First-principles data

SiH3CH2CHCH2* → CH2CHCH2* + SiH3* on Si-terminated NiSi2(111) | harmonic transition-state theory on optB88-vdW//rev-vdW-DF2 (remark: the same calculation in rev-vdW-DF2 missed its lab check on barriers) | log10 of the forward rate constant in s⁻¹ at 200 °C 1.2 | log10 of the forward rate constant in s⁻¹ at 300 °C 3.3 | log10 of the forward rate constant in s⁻¹ at 400 °C 4.8 | common logarithm of the rate constant of the back reaction in s⁻¹ per site, at 300 °C and unit coverages -0.5 | log10 of the reaction probability per gas-surface collision at 300 °C -5.7
bare Cu(111) substrate, ordered monolayer of the carboxylic acid C12H25NO2 (R-COOH → RCOO* + ½ H2, R = 11-aminoundecyl), coverage 4.55 molecules nm⁻², 1 per surface cell | r2SCAN+rVV10 on rev-vdW-DF2 geometries (remark: this kind of calculation missed its lab check; such changes were mostly too negative) | Φ_coated − Φ_uncoated -2.03 eV